Compound & Symmetry & System & Theory & Density of states effective mass for electrons m$_{de}$ with the HSE06 hybrid functional [m0] \\
\hline
cadmium gallate & R$\bar{3}$m, no. 166 & - & HSE06 with spin-orbit coupling where it matters, at 300 K & 0.26 \\
Ga$_{4}$Sc$_{2}$O$_{9}$ & P$\bar{3}$c1, no. 165 & - & HSE06 with spin-orbit coupling where it matters, at 300 K & 0.37 \\
Al$_{3}$CaBO$_{7}$ & C2, no. 5 & - & HSE06 with spin-orbit coupling where it matters, at 300 K & 0.47 \\
Sr$_{5}$As$_{3}$O$_{12}$F & P6$_{3}$/m, no. 176 & carriers: electrons & HSE06 with spin-orbit coupling where it matters, at 300 K & 0.45 \\